Relaxed structures from a DFT study of an adlayer of RuCp on Al/Ru-terminated RuAl(110)

They can include metastable forms and reference structures, such as a clean host or a free molecule. Learned potentials proposed many of the starting structures, and made any amorphous part.

A slab (Al32C5H5Ru33), relaxed in rev-vdW-DF2 with the first 32 atoms held:
75
Lattice="10.3674 0 0 -3.4558 9.7744 0 0 0 27.5" pbc="T T F"
Ru 0.864 1.222 6
Al 3.456 1.222 6
Ru 6.048 1.222 6
Al 8.639 1.222 6
Al 0 3.665 6
Ru 2.592 3.665 6
Al 5.184 3.665 6
Ru 7.776 3.665 6
Ru -0.864 6.109 6
Al 1.728 6.109 6
Ru 4.32 6.109 6
Al 6.912 6.109 6
Al -1.728 8.553 6
Ru 0.864 8.553 6
Al 3.456 8.553 6
Ru 6.048 8.553 6
Al 0 0 8.116
Ru 2.592 0 8.116
Al 5.184 0 8.116
Ru 7.776 0 8.116
Ru -0.864 2.444 8.116
Al 1.728 2.444 8.116
Ru 4.32 2.444 8.116
Al 6.912 2.444 8.116
Al -1.728 4.887 8.116
Ru 0.864 4.887 8.116
Al 3.456 4.887 8.116
Ru 6.048 4.887 8.116
Ru -2.592 7.331 8.116
Al 0 7.331 8.116
Ru 2.592 7.331 8.116
Al 5.184 7.331 8.116
Al 3.419 1.17 10.144
Al 6.948 6.161 10.143
Ru 0.849 1.223 10.206
Al 8.629 1.229 10.206
Al 0 3.665 10.211
Al 5.183 3.666 10.191
Ru -0.849 6.107 10.206
Al 1.738 6.102 10.206
Ru 0.87 8.539 10.206
Al -1.728 8.552 10.231
Al 3.456 8.553 10.211
Ru 6.041 8.566 10.205
Ru 6.029 1.239 10.259
Ru 2.614 3.654 10.258
Ru 7.753 3.677 10.259
Ru 4.338 6.092 10.258
Ru 2.613 0.029 12.313
Ru 7.804 -0.001 12.304
Ru -0.854 2.416 12.304
Ru 4.262 2.362 12.268
Al 1.683 2.455 12.346
Al -1.681 4.875 12.346
Ru 0.855 4.913 12.304
Ru 6.106 4.97 12.267
Ru 2.564 7.33 12.304
Ru 7.755 7.3 12.313
Al 5.158 7.37 12.346
Al 1.755 9.735 12.346
Al 6.952 2.415 12.438
Al 3.417 4.914 12.436
Al -0.033 7.354 12.352
Al -3.422 9.75 12.352
Ru 5.191 3.664 14.051
H 6.94 2.156 15.92
C 6.114 2.864 15.937
H 2.902 3.842 15.948
H 4.306 1.526 15.954
C 4.722 2.53 15.971
C 3.985 3.747 15.957
C 6.235 4.294 15.972
C 4.923 4.84 15.966
H 7.165 4.855 15.959
H 4.666 5.896 15.959

A slab (Al32C5H5Ru33), relaxed in rev-vdW-DF2 with the first 32 atoms held:
75
Lattice="10.3674 0 0 -3.4558 9.7744 0 0 0 27.5" pbc="T T F"
Ru 0.864 1.222 6
Al 3.456 1.222 6
Ru 6.048 1.222 6
Al 8.639 1.222 6
Al 0 3.665 6
Ru 2.592 3.665 6
Al 5.184 3.665 6
Ru 7.776 3.665 6
Ru -0.864 6.109 6
Al 1.728 6.109 6
Ru 4.32 6.109 6
Al 6.912 6.109 6
Al -1.728 8.553 6
Ru 0.864 8.553 6
Al 3.456 8.553 6
Ru 6.048 8.553 6
Al 0 0 8.116
Ru 2.592 0 8.116
Al 5.184 0 8.116
Ru 7.776 0 8.116
Ru -0.864 2.444 8.116
Al 1.728 2.444 8.116
Ru 4.32 2.444 8.116
Al 6.912 2.444 8.116
Al -1.728 4.887 8.116
Ru 0.864 4.887 8.116
Al 3.456 4.887 8.116
Ru 6.048 4.887 8.116
Ru -2.592 7.331 8.116
Al 0 7.331 8.116
Ru 2.592 7.331 8.116
Al 5.184 7.331 8.116
Al -0.036 3.614 10.143
Al 3.493 8.605 10.144
Ru 0.87 1.209 10.205
Al 3.456 1.222 10.211
Ru 6.041 1.236 10.206
Al 8.639 1.222 10.231
Al 5.174 3.673 10.206
Ru 7.761 3.667 10.205
Al 1.727 6.108 10.191
Al 6.911 6.109 10.211
Al -1.717 8.546 10.206
Ru 6.063 8.551 10.206
Ru 2.575 3.682 10.259
Ru -0.843 6.098 10.259
Ru 4.297 6.121 10.258
Ru 0.883 8.536 10.258
Ru 2.564 0.001 12.304
Al 5.157 0.039 12.346
Al 1.755 2.404 12.346
Ru 4.348 2.444 12.304
Ru -0.843 2.474 12.313
Ru 0.804 4.803 12.268
Ru 6.056 4.862 12.304
Al 8.592 4.9 12.345
Al 5.228 7.32 12.346
Ru 2.649 7.412 12.266
Ru 7.765 7.358 12.303
Ru 4.299 9.746 12.313
Al 10.334 0.025 12.352
Al 6.945 2.421 12.352
Al 3.493 4.86 12.437
Al -0.041 7.359 12.436
Ru 1.718 6.108 14.05
H 3.955 5.581 15.939
C 2.901 5.847 15.95
C 0.944 7.064 15.934
H 0.241 7.893 15.913
H 2.942 8.092 15.935
H 1.885 3.836 15.98
C 1.801 4.919 15.979
H -0.414 5.266 15.968
C 0.595 5.67 15.974
C 2.369 7.17 15.961

A slab (Al32C10H10Ru34), relaxed in rev-vdW-DF2 with the first 32 atoms held:
86
Lattice="10.3674 0 0 -3.4558 9.7744 0 0 0 27.5" pbc="T T F"
Ru 0.864 1.222 6
Al 3.456 1.222 6
Ru 6.048 1.222 6
Al 8.639 1.222 6
Al 0 3.665 6
Ru 2.592 3.665 6
Al 5.184 3.665 6
Ru 7.776 3.665 6
Ru -0.864 6.109 6
Al 1.728 6.109 6
Ru 4.32 6.109 6
Al 6.912 6.109 6
Al -1.728 8.553 6
Ru 0.864 8.553 6
Al 3.456 8.553 6
Ru 6.048 8.553 6
Al 0 0 8.116
Ru 2.592 0 8.116
Al 5.184 0 8.116
Ru 7.776 0 8.116
Ru -0.864 2.444 8.116
Al 1.728 2.444 8.116
Ru 4.32 2.444 8.116
Al 6.912 2.444 8.116
Al -1.728 4.887 8.116
Ru 0.864 4.887 8.116
Al 3.456 4.887 8.116
Ru 6.048 4.887 8.116
Ru -2.592 7.331 8.116
Al 0 7.331 8.116
Ru 2.592 7.331 8.116
Al 5.184 7.331 8.116
Al -0.032 3.623 10.147
Ru 0.884 1.196 10.24
Ru 6.051 1.228 10.198
Al 8.643 1.22 10.218
Al 3.483 1.264 10.153
Ru 2.569 3.696 10.243
Al 5.176 3.67 10.219
Ru 7.767 3.662 10.198
Al 1.726 6.118 10.198
Ru 4.289 6.118 10.246
Al 6.885 6.075 10.156
Al -1.728 8.546 10.204
Ru 6.074 8.544 10.243
Al 3.481 8.591 10.151
Ru -0.849 6.123 10.305
Ru 0.849 8.539 10.305
Ru 7.722 0 12.299
Ru 2.624 0.061 12.29
Al 1.724 2.446 12.313
Ru 4.328 2.41 12.301
Ru 9.483 2.49 12.297
Ru 0.819 4.83 12.279
Ru 6.085 4.891 12.302
Al 5.181 7.332 12.324
Ru 7.73 7.281 12.31
Ru 2.632 7.392 12.302
Al 5.187 0.024 12.363
Al 10.264 0.07 12.385
Al 6.906 2.447 12.367
Al 3.541 4.83 12.406
Al 8.62 4.875 12.363
Al -0.012 7.341 12.623
Ru 1.908 5.977 14.088
Ru -1.978 8.737 14.097
H -0.249 1.05 15.326
H 3.536 3.92 15.498
C 0.417 0.24 15.619
C 2.862 4.746 15.721
H 5.927 8.26 15.705
H 2.414 1.249 15.82
H 0.845 3.761 15.831
H 4.273 6.492 15.829
C 6.933 8.649 15.832
C 1.812 0.349 15.898
C 1.452 4.659 15.913
C 3.257 6.116 15.905
C 0.966 5.977 16.148
C 2.087 6.877 16.167
C -2.278 7.911 16.202
C -1.165 8.821 16.22
H -0.074 6.245 16.3
H 2.053 7.952 16.327
H -2.247 6.846 16.415
H -0.137 8.572 16.461

A slab (Al32C10H10Ru34), relaxed in rev-vdW-DF2 with the first 32 atoms held:
86
Lattice="10.3674 0 0 -3.4558 9.7744 0 0 0 27.5" pbc="T T F"
Ru 0.864 1.222 6
Al 3.456 1.222 6
Ru 6.048 1.222 6
Al 8.639 1.222 6
Al 0 3.665 6
Ru 2.592 3.665 6
Al 5.184 3.665 6
Ru 7.776 3.665 6
Ru -0.864 6.109 6
Al 1.728 6.109 6
Ru 4.32 6.109 6
Al 6.912 6.109 6
Al -1.728 8.553 6
Ru 0.864 8.553 6
Al 3.456 8.553 6
Ru 6.048 8.553 6
Al 0 0 8.116
Ru 2.592 0 8.116
Al 5.184 0 8.116
Ru 7.776 0 8.116
Ru -0.864 2.444 8.116
Al 1.728 2.444 8.116
Ru 4.32 2.444 8.116
Al 6.912 2.444 8.116
Al -1.728 4.887 8.116
Ru 0.864 4.887 8.116
Al 3.456 4.887 8.116
Ru 6.048 4.887 8.116
Ru -2.592 7.331 8.116
Al 0 7.331 8.116
Ru 2.592 7.331 8.116
Al 5.184 7.331 8.116
Al 3.456 1.222 10.095
Al 6.912 6.11 10.095
Ru 6.038 1.24 10.248
Al 8.635 1.216 10.205
Al 0.004 3.671 10.199
Ru 2.613 3.665 10.25
Al 5.186 3.667 10.203
Ru -0.871 6.129 10.25
Al 1.724 6.103 10.206
Al -1.727 8.556 10.203
Al 3.458 8.555 10.198
Ru 6.068 8.55 10.248
Ru 0.864 1.207 10.255
Ru 7.761 3.66 10.255
Ru 4.318 6.092 10.255
Ru 0.849 8.545 10.255
Ru 2.647 0.073 12.288
Ru -0.861 2.446 12.292
Ru 4.272 2.38 12.281
Ru 0.865 4.888 12.304
Ru 6.099 4.964 12.288
Ru 2.591 7.33 12.296
Ru 7.732 7.264 12.281
Ru 4.317 9.77 12.3
Al 1.69 2.477 12.358
Al -1.683 4.862 12.358
Al 5.145 7.363 12.357
Al 1.772 9.748 12.357
Al 10.327 0.025 12.455
Al 6.949 2.414 12.454
Al 3.425 4.907 12.467
Al 0.03 7.308 12.466
Ru 5.243 3.672 14.095
Ru -1.739 8.608 14.095
H 4.273 1.377 15.738
H 6.793 6.931 15.746
H 6.918 1.935 15.813
H 6.442 9.61 15.824
C 4.712 2.36 15.881
C 6.11 2.658 15.897
H -0.917 6.433 15.948
C 7.575 7.67 15.885
C -2.975 9.088 15.903
C 4.003 3.592 15.979
H 2.923 3.718 15.954
C -1.395 7.41 15.976
H 1.949 1 16.127
C 6.266 4.075 16.067
H 7.215 4.602 16.125
C 4.965 4.654 16.103
C -0.712 8.67 16.099
C -1.69 9.705 16.069
H 4.726 5.71 16.2
H 0.365 8.795 16.191

A slab (Al32C10H10Ru34), relaxed in rev-vdW-DF2 with the first 32 atoms held:
86
Lattice="10.3674 0 0 -3.4558 9.7744 0 0 0 27.5" pbc="T T F"
Ru 0.864 1.222 6
Al 3.456 1.222 6
Ru 6.048 1.222 6
Al 8.639 1.222 6
Al 0 3.665 6
Ru 2.592 3.665 6
Al 5.184 3.665 6
Ru 7.776 3.665 6
Ru -0.864 6.109 6
Al 1.728 6.109 6
Ru 4.32 6.109 6
Al 6.912 6.109 6
Al -1.728 8.553 6
Ru 0.864 8.553 6
Al 3.456 8.553 6
Ru 6.048 8.553 6
Al 0 0 8.116
Ru 2.592 0 8.116
Al 5.184 0 8.116
Ru 7.776 0 8.116
Ru -0.864 2.444 8.116
Al 1.728 2.444 8.116
Ru 4.32 2.444 8.116
Al 6.912 2.444 8.116
Al -1.728 4.887 8.116
Ru 0.864 4.887 8.116
Al 3.456 4.887 8.116
Ru 6.048 4.887 8.116
Ru -2.592 7.331 8.116
Al 0 7.331 8.116
Ru 2.592 7.331 8.116
Al 5.184 7.331 8.116
Al 3.457 1.224 10.096
Al 6.913 6.111 10.096
Al 8.638 1.22 10.206
Al 0.001 3.666 10.198
Al 5.184 3.667 10.203
Al 1.726 6.107 10.205
Al -1.726 8.553 10.204
Al 3.459 8.557 10.198
Ru 0.865 1.204 10.254
Ru 6.044 1.242 10.252
Ru 2.611 3.666 10.25
Ru 7.759 3.661 10.254
Ru -0.87 6.127 10.25
Ru 4.323 6.094 10.253
Ru 0.848 8.551 10.253
Ru 6.068 8.556 10.252
Ru 7.777 0.001 12.303
Ru 2.641 0.074 12.285
Ru -0.863 2.444 12.299
Ru 4.278 2.378 12.285
Ru 0.861 4.881 12.298
Ru 6.102 4.958 12.285
Ru 2.598 7.338 12.294
Ru 7.728 7.269 12.286
Al 1.691 2.473 12.356
Al -1.686 4.861 12.357
Al 5.147 7.362 12.358
Al 1.77 9.75 12.357
Al 10.337 0.022 12.468
Al 6.944 2.422 12.467
Al 3.414 4.917 12.454
Al 0.043 7.3 12.453
Ru 5.157 3.716 14.095
Ru -1.667 8.54 14.095
H 3.143 5.024 15.828
H 0.244 7.075 15.819
H 3.204 2.323 15.873
C 4.068 2.977 15.949
C 4.036 4.409 15.907
H 8.042 6.241 15.882
C -0.631 7.716 15.902
H 5.807 1.553 16.034
C 5.432 2.574 16.024
C 5.382 4.891 16.019
H 5.68 5.936 16.016
C -1.993 7.273 15.954
C -2.823 8.428 16.032
H 6.457 8.444 16.049
C -0.619 9.145 16.011
H 0.268 9.771 16.001
H 1.141 0.844 16.123
C 6.246 3.76 16.068
H 7.332 3.776 16.123
C -1.972 9.588 16.068

A slab (Al32C10H10Ru34), relaxed in rev-vdW-DF2 with the first 32 atoms held:
86
Lattice="10.3674 0 0 -3.4558 9.7744 0 0 0 27.5" pbc="T T F"
Ru 0.864 1.222 6
Al 3.456 1.222 6
Ru 6.048 1.222 6
Al 8.639 1.222 6
Al 0 3.665 6
Ru 2.592 3.665 6
Al 5.184 3.665 6
Ru 7.776 3.665 6
Ru -0.864 6.109 6
Al 1.728 6.109 6
Ru 4.32 6.109 6
Al 6.912 6.109 6
Al -1.728 8.553 6
Ru 0.864 8.553 6
Al 3.456 8.553 6
Ru 6.048 8.553 6
Al 0 0 8.116
Ru 2.592 0 8.116
Al 5.184 0 8.116
Ru 7.776 0 8.116
Ru -0.864 2.444 8.116
Al 1.728 2.444 8.116
Ru 4.32 2.444 8.116
Al 6.912 2.444 8.116
Al -1.728 4.887 8.116
Ru 0.864 4.887 8.116
Al 3.456 4.887 8.116
Ru 6.048 4.887 8.116
Ru -2.592 7.331 8.116
Al 0 7.331 8.116
Ru 2.592 7.331 8.116
Al 5.184 7.331 8.116
Al 5.183 3.665 10.096
Al -1.728 8.552 10.095
Al 3.455 1.223 10.203
Al 8.639 1.221 10.198
Al -0.001 3.664 10.205
Al 1.729 6.111 10.198
Al 6.913 6.109 10.203
Al 3.454 8.551 10.206
Ru 0.882 1.221 10.251
Ru 6.029 1.217 10.253
Ru 2.595 3.649 10.253
Ru 7.769 3.683 10.251
Ru -0.881 6.106 10.253
Ru 4.339 6.111 10.252
Ru 6.049 8.534 10.253
Ru 0.859 8.572 10.252
Ru 7.775 0.001 12.3
Ru 9.498 2.438 12.296
Ru 4.369 2.51 12.288
Ru 5.998 4.822 12.282
Ru 0.867 4.893 12.295
Ru 2.591 7.33 12.301
Ru -2.545 7.401 12.287
Ru -0.91 9.705 12.282
Al 10.327 0.028 12.357
Al 6.949 2.416 12.358
Al 3.417 4.916 12.357
Al 0.04 7.304 12.357
Al 1.684 2.472 12.454
Al -1.687 4.857 12.455
Al 5.15 7.354 12.467
Al 1.759 9.751 12.467
Ru 3.42 1.258 14.095
Ru 6.953 6.092 14.094
H 1.29 2.363 15.831
H 8.698 4.454 15.84
C 2.405 0.414 15.949
C 2.237 1.834 15.91
H 6.062 3.863 15.873
C 6.489 4.858 15.949
C 7.884 5.172 15.914
H -1.847 9.455 15.873
C 3.802 0.143 16.018
C 3.531 2.443 16.02
H 3.726 3.512 16.019
C 5.769 6.085 16.013
H 4.687 6.2 16.015
C 8.028 6.595 16.022
H -1.397 7.135 16.023
H 0.813 8.935 16.025
C 4.499 1.4 16.071
H 5.579 1.517 16.127
C 6.722 7.161 16.067
H 6.473 8.219 16.119

A slab (Al32C15H15Ru35), relaxed in rev-vdW-DF2 with the first 32 atoms held:
97
Lattice="10.3674 0 0 -3.4558 9.7744 0 0 0 27.5" pbc="T T F"
Ru 0.864 1.222 6
Al 3.456 1.222 6
Ru 6.048 1.222 6
Al 8.639 1.222 6
Al 0 3.665 6
Ru 2.592 3.665 6
Al 5.184 3.665 6
Ru 7.776 3.665 6
Ru -0.864 6.109 6
Al 1.728 6.109 6
Ru 4.32 6.109 6
Al 6.912 6.109 6
Al -1.728 8.553 6
Ru 0.864 8.553 6
Al 3.456 8.553 6
Ru 6.048 8.553 6
Al 0 0 8.116
Ru 2.592 0 8.116
Al 5.184 0 8.116
Ru 7.776 0 8.116
Ru -0.864 2.444 8.116
Al 1.728 2.444 8.116
Ru 4.32 2.444 8.116
Al 6.912 2.444 8.116
Al -1.728 4.887 8.116
Ru 0.864 4.887 8.116
Al 3.456 4.887 8.116
Ru 6.048 4.887 8.116
Ru -2.592 7.331 8.116
Al 0 7.331 8.116
Ru 2.592 7.331 8.116
Al 5.184 7.331 8.116
Al 5.164 3.653 10.122
Al -1.691 8.572 10.138
Ru 0.878 1.214 10.213
Al 3.467 1.213 10.243
Ru 6.051 1.229 10.221
Al 8.647 1.234 10.194
Al -0.019 3.646 10.169
Ru 2.576 3.644 10.236
Ru 7.76 3.688 10.241
Ru -0.884 6.101 10.249
Al 1.732 6.118 10.227
Ru 4.327 6.114 10.246
Al 6.903 6.111 10.209
Al 3.46 8.544 10.239
Ru 6.058 8.546 10.239
Ru 0.889 8.553 10.276
Al 0.041 0.055 12.333
Ru 7.856 0.06 12.284
Al 1.724 2.33 12.344
Al 6.945 2.444 12.35
Ru -0.863 2.476 12.299
Ru 0.794 4.766 12.256
Ru 5.955 4.822 12.311
Al 3.363 4.931 12.273
Ru -2.585 7.414 12.281
Al 5.304 0.116 12.383
Ru 4.353 2.521 12.378
Al 8.579 4.891 12.435
Al -0.017 7.196 12.384
Ru 2.541 7.367 12.431
Al 5.121 7.376 12.378
Ru -0.801 9.64 12.403
Ru 6.771 6.176 14.113
H 3.201 6.832 14.151
Ru 3.242 1.549 14.291
Ru 0.693 8.751 14.325
C 2.405 7.446 14.715
H 1.238 3.664 14.802
H 3.479 9.398 15.084
H 0.83 5.896 15.153
C 1.935 3.017 15.338
C 2.662 8.726 15.346
H 3.838 4.216 15.415
C 1.256 6.871 15.378
C 3.29 3.318 15.681
H -1.921 8.063 15.673
H 5.777 8.467 15.729
H 0.65 1.22 15.761
C 1.611 1.721 15.867
C 7.69 7.305 15.865
C 6.281 7.513 15.861
H -1.479 5.406 16.038
C 7.92 5.901 16.021
H 4.564 6.093 16.15
C 5.637 6.244 16.067
C 6.649 5.249 16.175
H 6.495 4.182 16.316
C 3.812 2.194 16.389
C 0.817 7.79 16.378
C 1.691 8.916 16.368
C 2.761 1.225 16.53
H 4.822 2.117 16.783
H -0.031 7.644 17.044
H 1.636 9.77 17.033
H 2.818 0.281 17.059

A slab (Al32C15H15Ru35), relaxed in rev-vdW-DF2 with the first 32 atoms held:
97
Lattice="10.3674 0 0 -3.4558 9.7744 0 0 0 27.5" pbc="T T F"
Ru 0.864 1.222 6
Al 3.456 1.222 6
Ru 6.048 1.222 6
Al 8.639 1.222 6
Al 0 3.665 6
Ru 2.592 3.665 6
Al 5.184 3.665 6
Ru 7.776 3.665 6
Ru -0.864 6.109 6
Al 1.728 6.109 6
Ru 4.32 6.109 6
Al 6.912 6.109 6
Al -1.728 8.553 6
Ru 0.864 8.553 6
Al 3.456 8.553 6
Ru 6.048 8.553 6
Al 0 0 8.116
Ru 2.592 0 8.116
Al 5.184 0 8.116
Ru 7.776 0 8.116
Ru -0.864 2.444 8.116
Al 1.728 2.444 8.116
Ru 4.32 2.444 8.116
Al 6.912 2.444 8.116
Al -1.728 4.887 8.116
Ru 0.864 4.887 8.116
Al 3.456 4.887 8.116
Ru 6.048 4.887 8.116
Ru -2.592 7.331 8.116
Al 0 7.331 8.116
Ru 2.592 7.331 8.116
Al 5.184 7.331 8.116
Al 0.047 3.732 10.137
Al 5.184 3.657 10.101
Al -1.736 8.55 10.101
Al 3.45 1.217 10.205
Al 8.619 1.194 10.195
Ru 2.617 3.649 10.227
Ru -0.887 6.127 10.228
Al 1.727 6.107 10.216
Ru 4.334 6.111 10.243
Al 6.91 6.103 10.205
Al 3.442 8.534 10.162
Ru 0.861 8.566 10.243
Ru 0.845 1.245 10.306
Ru 6.04 1.226 10.286
Ru 7.804 3.655 10.306
Ru 6.054 8.547 10.286
Ru -0.811 2.52 12.228
Ru 4.339 2.526 12.293
Ru 5.989 4.781 12.292
Ru 0.852 4.87 12.304
Ru -2.521 7.378 12.295
Ru 2.617 7.367 12.302
Ru -0.947 9.681 12.294
Al 6.908 2.414 12.442
Al 1.76 2.472 12.429
Al -1.71 4.929 12.431
Al 3.391 4.936 12.355
Al 0.068 7.285 12.358
Al 5.182 7.305 12.417
Ru 4.271 9.709 12.364
Al 1.701 9.765 12.418
Al 6.882 9.763 12.444
Ru 3.423 1.058 14.133
Ru 8.684 1.291 14.124
Ru 6.766 6.028 14.131
H 6.009 0.472 15.305
H 0.795 2.487 15.283
H 5.219 3.082 15.316
H 8.945 4.019 15.306
H 5.374 8.286 15.294
H -2.265 8.356 15.37
C 5.04 0.851 15.62
C -0.19 2.184 15.621
C 9.014 2.988 15.635
C 6.032 7.483 15.619
C 4.638 2.226 15.65
C 7.462 7.534 15.682
C 9.804 0.868 16.044
C 5.613 6.174 16.032
C 3.93 0.052 16.057
C 7.922 2.172 16.07
C 3.278 2.272 16.061
H 4.583 5.831 16.1
C 7.924 6.252 16.089
H 0.098 0.021 16.151
H 6.9 2.491 16.207
H 2.68 3.175 16.163
H -1.402 5.969 16.216
H 0.472 8.743 16.153
C 2.845 0.932 16.329
C 6.782 5.417 16.323
C 8.415 0.869 16.357
H 7.839 0.03 16.738
H 1.874 0.649 16.716
H 6.809 4.401 16.697

A slab (Al32C15H15Ru35), relaxed in rev-vdW-DF2 with the first 32 atoms held:
97
Lattice="10.3674 0 0 -3.4558 9.7744 0 0 0 27.5" pbc="T T F"
Ru 0.864 1.222 6
Al 3.456 1.222 6
Ru 6.048 1.222 6
Al 8.639 1.222 6
Al 0 3.665 6
Ru 2.592 3.665 6
Al 5.184 3.665 6
Ru 7.776 3.665 6
Ru -0.864 6.109 6
Al 1.728 6.109 6
Ru 4.32 6.109 6
Al 6.912 6.109 6
Al -1.728 8.553 6
Ru 0.864 8.553 6
Al 3.456 8.553 6
Ru 6.048 8.553 6
Al 0 0 8.116
Ru 2.592 0 8.116
Al 5.184 0 8.116
Ru 7.776 0 8.116
Ru -0.864 2.444 8.116
Al 1.728 2.444 8.116
Ru 4.32 2.444 8.116
Al 6.912 2.444 8.116
Al -1.728 4.887 8.116
Ru 0.864 4.887 8.116
Al 3.456 4.887 8.116
Ru 6.048 4.887 8.116
Ru -2.592 7.331 8.116
Al 0 7.331 8.116
Ru 2.592 7.331 8.116
Al 5.184 7.331 8.116
Al 3.482 1.259 10.13
Al -0.002 3.662 10.139
Al 6.893 6.083 10.136
Al 3.452 8.548 10.138
Ru 6.072 1.212 10.225
Al 8.642 1.226 10.228
Ru 2.574 3.685 10.224
Al 5.183 3.663 10.21
Ru 7.786 3.652 10.23
Al 1.731 6.113 10.23
Ru 4.304 6.115 10.229
Al -1.736 8.542 10.195
Ru 0.861 1.185 10.285
Ru -0.853 6.136 10.286
Ru 0.829 8.538 10.284
Ru 6.069 8.573 10.287
Ru 2.636 0.065 12.266
Ru 4.281 2.388 12.271
Al 1.714 2.45 12.324
Ru 0.847 4.841 12.335
Al 3.554 4.821 12.349
Al -1.709 4.882 12.339
Ru 6.091 4.946 12.274
Al 5.172 7.344 12.338
Ru 7.727 7.265 12.307
Ru 4.282 9.741 12.331
Al 1.738 9.763 12.323
Ru -0.847 2.489 12.352
Al 6.818 2.513 12.353
Ru 2.63 7.362 12.354
Al 10.311 0.036 12.578
Al 0.053 7.289 12.572
Ru -1.722 8.554 14.087
Ru 8.276 1.478 14.162
Ru 2.102 5.849 14.164
H 5.595 2.337 15.029
H 3.862 3.646 15.016
C 6.548 2.035 15.461
C 3.237 4.425 15.452
H 7.654 3.99 15.607
H 4.67 6.152 15.619
H 1.249 3.408 15.678
H 2.855 9.591 15.699
C 6.914 0.71 15.84
H 3.191 0.81 15.792
C 7.641 2.916 15.778
C 1.867 4.29 15.827
C 3.67 5.756 15.784
H 0.591 8.024 15.827
H 0.495 0.774 15.875
C -0.438 8.352 15.93
C -0.889 9.702 15.906
C -2.312 9.683 15.954
H -1.571 6.408 16.113
C -1.584 7.494 16.072
H 6.597 7.968 16.143
C -2.742 8.316 16.087
C 8.244 0.759 16.343
C 8.687 2.126 16.326
C 1.438 5.545 16.342
C 2.558 6.445 16.336
H -0.723 2.494 16.687
H 0.445 5.772 16.715
H 2.563 7.466 16.711
H 5.356 9.687 16.716

A slab (Al32C15H15Ru35), relaxed in rev-vdW-DF2 with the first 32 atoms held:
97
Lattice="10.3674 0 0 -3.4558 9.7744 0 0 0 27.5" pbc="T T F"
Ru 0.864 1.222 6
Al 3.456 1.222 6
Ru 6.048 1.222 6
Al 8.639 1.222 6
Al 0 3.665 6
Ru 2.592 3.665 6
Al 5.184 3.665 6
Ru 7.776 3.665 6
Ru -0.864 6.109 6
Al 1.728 6.109 6
Ru 4.32 6.109 6
Al 6.912 6.109 6
Al -1.728 8.553 6
Ru 0.864 8.553 6
Al 3.456 8.553 6
Ru 6.048 8.553 6
Al 0 0 8.116
Ru 2.592 0 8.116
Al 5.184 0 8.116
Ru 7.776 0 8.116
Ru -0.864 2.444 8.116
Al 1.728 2.444 8.116
Ru 4.32 2.444 8.116
Al 6.912 2.444 8.116
Al -1.728 4.887 8.116
Ru 0.864 4.887 8.116
Al 3.456 4.887 8.116
Ru 6.048 4.887 8.116
Ru -2.592 7.331 8.116
Al 0 7.331 8.116
Ru 2.592 7.331 8.116
Al 5.184 7.331 8.116
Al 0.033 3.71 10.145
Al 5.189 3.662 10.096
Al -1.741 8.544 10.126
Al 3.455 1.224 10.204
Al 8.638 1.222 10.198
Ru 2.604 3.653 10.232
Ru -0.886 6.115 10.232
Al 1.722 6.114 10.211
Ru 4.332 6.1 10.231
Al 6.91 6.116 10.216
Al 3.428 8.517 10.164
Ru 0.844 8.573 10.24
Ru 0.864 1.227 10.297
Ru 6.047 1.21 10.29
Ru 7.791 3.671 10.285
Ru 6.039 8.556 10.283
Ru -0.789 2.523 12.286
Ru 4.373 2.527 12.298
Ru 5.975 4.808 12.297
Ru 0.822 4.891 12.302
Al 3.373 4.938 12.338
Ru -2.566 7.365 12.338
Ru 2.562 7.357 12.3
Ru -0.89 9.715 12.293
Ru 4.289 9.727 12.317
Al 10.358 0.001 12.43
Al 6.924 2.447 12.386
Al 1.746 2.5 12.406
Al 8.618 4.926 12.436
Al 0.012 7.306 12.362
Al 5.117 7.327 12.377
Al 1.716 9.766 12.454
Ru 3.368 1.334 14.12
Ru 8.554 1.379 14.118
Ru 6.629 6.176 14.141
H 6.046 2.357 15.146
H 4.91 8.274 15.164
H 0.804 0.694 15.341
H 8.195 3.989 15.375
C 7.024 2.073 15.528
H 1.656 3.25 15.483
C 5.529 7.467 15.549
H 4.09 5.739 15.619
C 1.793 1.001 15.667
C 2.249 2.367 15.716
C 8.162 2.946 15.673
C 5.096 6.119 15.793
H -2.836 8.446 15.83
C 6.909 7.563 15.909
C 2.878 0.162 16.032
C 7.406 0.777 15.999
H 3.33 9.66 16.004
C 3.61 2.36 16.142
H -0.577 8.849 16.051
C 9.226 2.189 16.21
C 4.004 0.999 16.305
H 4.233 3.237 16.288
C 6.211 5.386 16.268
C 7.342 6.268 16.313
C 8.774 0.844 16.383
H -0.153 2.563 16.447
H 6.22 4.338 16.548
H 4.979 0.656 16.627
H -2.02 6.001 16.629
H 9.36 0.027 16.79
